{"compound": "CuNiO2", "space_group": "#141", "method": "r2SCAN+U", "ρ [g/cm³]": 6.72, "energy above the convex hull of competing phases [meV per atom]": 22}
{"compound": "Y2CoSnO6", "space_group": "P31m", "method": "r2SCAN+U+rVV10", "ρ [g/cm³]": 5.61, "energy above the convex hull of competing phases [meV per atom]": 158, "N(E_F) [per eV per atom]": 0.09}
{"compound": "NbSiO4", "space_group": "#5", "method": "r2SCAN+rVV10", "ρ [g/cm³]": 4.22, "energy above the convex hull of competing phases [meV per atom]": 41, "cohesive energy [eV/atom]": 6.74}
{"compound": "GaSiSbSe", "space_group": "#160", "method": "r2SCAN+rVV10", "ρ [g/cm³]": 4.66, "energy above the convex hull of competing phases [meV per atom]": 88, "cohesive energy [eV/atom]": 3.59}
{"compound": "Cu2HgBeO5", "space_group": "C2/m", "method": "r2SCAN+rVV10", "ρ [g/cm³]": 6.38, "energy above the convex hull of competing phases [meV per atom]": 158, "cohesive energy [eV/atom]": 4.01, "N(E_F) [per eV per atom]": 0.15}
{"compound": "BiNbO4", "space_group": "#20", "method": "r2SCAN", "ρ [g/cm³]": 5.62, "energy above the convex hull of competing phases [meV per atom]": 141, "cohesive energy [eV/atom]": 5.51, "measured": "BiNbO4 (phase not stated): density 7.297 g/cm³ (from XRD lattice parameters)"}
{"compound": "MnOs", "space_group": "Pm-3m", "method": "r2SCAN", "ρ [g/cm³]": 15.13, "energy above the convex hull of competing phases [meV per atom]": 55, "cohesive energy [eV/atom]": 5.73, "N(E_F) [per eV per atom]": 0.44}
{"compound": "NbWS5", "space_group": "#6", "method": "r2SCAN+rVV10", "ρ [g/cm³]": 5.43, "energy above the convex hull of competing phases [meV per atom]": 35, "cohesive energy [eV/atom]": 5.28, "N(E_F) [per eV per atom]": 0.11}
{"compound": "MgAlPO", "space_group": "#62", "method": "r2SCAN+rVV10", "ρ [g/cm³]": 2.72, "energy above the convex hull of competing phases [meV per atom]": 86, "cohesive energy [eV/atom]": 4.78}
{"compound": "PaSc3OsPt3Sb4", "space_group": "#160", "method": "r2SCAN", "ρ [g/cm³]": 10.14, "energy above the convex hull of competing phases [meV per atom]": 62, "cohesive energy [eV/atom]": 5.52}
{"compound": "W3B", "space_group": "#167", "method": "r2SCAN", "ρ [g/cm³]": 16.87, "energy above the convex hull of competing phases [meV per atom]": 312, "cohesive energy [eV/atom]": 7.41, "N(E_F) [per eV per atom]": 0.60}
{"compound": "Ca3SiO5", "space_group": "#186", "method": "r2SCAN", "ρ [g/cm³]": 3.10, "energy above the convex hull of competing phases [meV per atom]": 28, "cohesive energy [eV/atom]": 6.07, "measured": "Ca3SiO5 (hexagonal, R3m): density 3.224 g/cm³"}